DFT results

PBEsol on rescaled r²SCAN geometries predicts that the Mg_Cu-O_i pair in Cu [Fm-3m, #225] (108-site supercell) (remark: not checked against measurements; only an order of magnitude, with no vibrational entropy) has a log₁₀ K_pair at 100 °C (dilute-limit equilibrium ratio of pair concentration to the product of isolated-solute concentrations, all per host atom) of 10.9 and a log₁₀ K_pair at 400 °C (dilute-limit equilibrium ratio of pair concentration to the product of isolated-solute concentrations, all per host atom) of 6.4.

RPBE on rescaled r²SCAN geometries predicts that the Al_Mo-C_i pair in Mo [Im-3m, #229] (108-site supercell) (remark: not checked against measurements; the interaction reaches far, so further shells and periodic images may matter; only an order of magnitude, with no vibrational entropy) has a log₁₀ K_pair at 100 °C (dilute-limit equilibrium ratio of pair concentration to the product of isolated-solute concentrations, all per host atom) of 5.0 and a log₁₀ K_pair at 400 °C (dilute-limit equilibrium ratio of pair concentration to the product of isolated-solute concentrations, all per host atom) of 2.9.

PBEsol on rescaled r²SCAN geometries predicts that the interstitial-interstitial N–O complex in Al [Fm-3m, #225] (108-site supercell) (remark: not checked against measurements; takes r2SCAN's k-mesh correction, which is too large for this functional; the interaction reaches far, so further shells and periodic images may matter; only an order of magnitude, with no vibrational entropy) has a log₁₀ K_pair at 100 °C (dilute-limit equilibrium ratio of pair concentration to the product of isolated-solute concentrations, all per host atom) of 5.1 and a log₁₀ K_pair at 400 °C (dilute-limit equilibrium ratio of pair concentration to the product of isolated-solute concentrations, all per host atom) of 3.2.

DFT (r2SCAN) predicts that the Al_Ir-C_i pair in Ir [Fm-3m, #225] (108-site supercell) (remark: not checked against measurements; the interaction reaches far, so further shells and periodic images may matter; only an order of magnitude, with no vibrational entropy) has a log₁₀ K_pair at 100 °C (dilute-limit equilibrium ratio of pair concentration to the product of isolated-solute concentrations, all per host atom) of 3.3 and a log₁₀ K_pair at 400 °C (dilute-limit equilibrium ratio of pair concentration to the product of isolated-solute concentrations, all per host atom) of 2.4.

RPBE on rescaled r²SCAN geometries predicts that the Mo_Al-O_i pair in CuAl2 [I4/mcm, #140] (θ phase structure, 96-site supercell) (remark: not checked against measurements; the interaction reaches far, so further shells and periodic images may matter; only an order of magnitude, with no vibrational entropy) has a log₁₀ K_pair at 100 °C (dilute-limit equilibrium ratio of pair concentration to the product of isolated-solute concentrations, all per host atom) of 3.7 and a log₁₀ K_pair at 400 °C (dilute-limit equilibrium ratio of pair concentration to the product of isolated-solute concentrations, all per host atom) of 2.4.